Computed values

Compound  Symmetry  Functional  Shear modulus G [GPa]  E [GPa]
Zr2CuSi2  C2/m  r2SCAN  98  242